At the r2SCAN+U level, KMoB2O6 in No. 148 shows a hole mass (in the ab plane) of 2.2 m_e. According to r2SCAN+rVV10, Sn2InBiTe5 in No. 36 has a hole mass (along c) of 0.75 m_e, a hole mass (along a) of 0.80 m_e and a hole mass (along b) of 2.3 m_e. At the r2SCAN+rVV10 level, PdNpBr6 in C2/m shows a hole mass (at 7° from the normal to the bc plane) of 1.4 m_e, a hole mass (at 7° from c) of 6.3 m_e and a hole mass (along b) of 19 m_e. According to r2SCAN, K2Li2PbO4 in C2/m has a hole mass (along a) of 3.0 m_e, a hole mass (normal to the ab plane) of 4.8 m_e and a hole mass (along b) of 6.6 m_e. At the r2SCAN+rVV10 level, bischofite (MgCl2·6H2O) shows a hole mass (along b) of 1.8 m_e and a hole mass (along a) of 8.7 m_e. At the r2SCAN+U level, MnSn2SbO8 in Cmmm shows a hole mass (along b) of 3.0 m_e, a hole mass (along c) of 3.0 m_e and a hole mass (along a) of 13 m_e. At the r2SCAN+rVV10 level, AgCs4Br3 in No. 65 shows a hole mass (along c) of 1.3 m_e and a hole mass (along b) of 13 m_e. At the r2SCAN level, Sr2CaB2O6 in No. 12 shows a hole mass (along b) of 1.1 m_e, a hole mass (at 3° from a) of 1.6 m_e and a hole mass (at 3° from the normal to the ab plane) of 31 m_e. According to r2SCAN+rVV10, ScCeRb2S4 in No. 10 has a hole mass (along b) of 12 m_e. At the r2SCAN level, LaSrNaF6 in No. 143 shows a hole mass (in the ab plane) of 8.3 m_e and a hole mass (along c) of 5.0 m_e. According to r2SCAN, Cu3CsO2 in No. 164 has a hole mass (in the ab plane) of 0.80 m_e and a hole mass (along c) of 13 m_e. At the r2SCAN+rVV10 level, PbO in No. 62 shows a hole mass (along a) of 1.2 m_e, a hole mass (along c) of 2.1 m_e and a hole mass (along b) of 2.6 m_e. According to r2SCAN+U, MnPbO3 in No. 15 has a hole mass (along b) of 1.2 m_e, a hole mass (along a) of 1.4 m_e and a hole mass (normal to the ab plane) of 4.7 m_e. According to r2SCAN+U, CrCa2O4 in No. 33 has a hole mass (along c) of 5.1 m_e. At the r2SCAN+rVV10 level, Na2CeBr6 in R-3 shows a hole mass (in the ab plane) of 5.9 m_e and a hole mass (along c) of 2.1 m_e. At the r2SCAN level, Cr2S3 in No. 147 shows a hole mass (in the ab plane) of 2.0 m_e and a hole mass (along c) of 1.2 m_e.